We ran DFT-r2SCAN on the twin lamella with a thickness of 3d (d = interplanar spacing) on (111) in CSi (space group F-43m) (both faces together) (remark: not checked against measurements) and found that its planar fault energy is -3.8 mJ/m² and its unrelaxed fault energy is -1.8 mJ/m².
We ran DFT-r2SCAN on the intrinsic-type stacking fault on the (111) plane of Au (space group Fm-3m) (under 2% compressive biaxial strain in the plane) (remark: not checked against measurements) and found that its planar fault energy is 6.4 mJ/m².
When the I2-type BSF on (0001) in GaN (space group P63mc) is calculated with DFT-r2SCAN (remark: this method missed its lab check), the planar fault energy is 52.3 mJ/m² and the unrelaxed fault energy is 52.7 mJ/m².
We ran HSE06 on r2SCAN geometries on the (10-10) IDB* in AlN (space group P63mc) (with 2×10²⁰ free holes per cm³) (remark: not checked against measurements; the cell has little or no gap) and found that its planar fault energy is 239 mJ/m².
We ran HSE06 on r2SCAN geometries on the antiphase boundary on (110) in InP (space group F-43m) (after sliding sideways from the ideal structure, with 10×10²⁰ free holes per cm³) (remark: not checked against measurements; the cell has little or no gap) and found that its planar fault energy is 304 mJ/m².
When the (10-10) IDB* in OZn (space group P63mc) (with 2×10²⁰ free holes per cm³) is calculated with DFT-r2SCAN (remark: not checked against measurements), the planar fault energy is 166 mJ/m².
When the inclusion of four hexagonally stacked layers on (111) in Rh (space group Fm-3m) (both faces together) is calculated with RPBE on r2SCAN geometries (remark: not checked against measurements), the planar fault energy is 401 mJ/m².
We ran HSE06 on r2SCAN geometries on the I2 stacking fault on (0001) in a random wurtzite Ga0.25In0.75N alloy (without segregation) (remark: the same calculation in r2SCAN missed its lab check) and found that its planar fault energy is 93.9 mJ/m².
When the (111) coherent twin boundary in SeZn (space group F-43m) (a rotation twin, under 3% tensile strain along the plane's normal, counting the work against that constant stress) is calculated with DFT-r2SCAN (remark: not checked against measurements), the planar fault energy is 6.0 mJ/m².
We ran PBEsol on r2SCAN geometries on the four-layer ABC-stacked (cubic) inclusion on (0001) in Hf (space group P63/mmc) (both faces together) (remark: not checked against measurements) and found that its planar fault energy is 593 mJ/m².
We ran PBEsol on r2SCAN geometries on the coherent twin boundary on (111) in BN (space group F-43m) (a rotation twin, with 2×10²⁰ free holes per cm³) (remark: not checked against measurements) and found that its planar fault energy is 76.8 mJ/m².
When the (111) superlattice intrinsic stacking fault in Al3Sc (space group Pm-3m) (with a shift of 1/3[-1-12]) is calculated with PBEsol on r2SCAN geometries (remark: the same calculation in r2SCAN missed its lab check), the planar fault energy is 234 mJ/m².
We ran PBEsol on r2SCAN geometries on the (111) coherent twin boundary in AlTi (space group P4/mmm) (under 3% compressive strain along the plane's normal, counting the work against that constant stress) (remark: not checked against measurements) and found that its planar fault energy is 54.6 mJ/m².
We ran HSE06 on r2SCAN geometries on the I2-type BSF on (0001) in InN (space group P63mc) (under 2% tensile biaxial strain in the plane) (remark: not checked against measurements) and found that its planar fault energy is 133 mJ/m².
We ran DFT-r2SCAN on the (111) coherent twin boundary in TeZn (space group F-43m) (a rotation twin, with 2×10²⁰ free holes per cm³) (remark: not checked against measurements) and found that its planar fault energy is 11.0 mJ/m².
We ran LDA on r2SCAN geometries on the four-layer ABC-stacked (cubic) inclusion on (0001) in Zn (space group P63/mmc) (both faces together) (remark: not checked against measurements) and found that its planar fault energy is 265 mJ/m².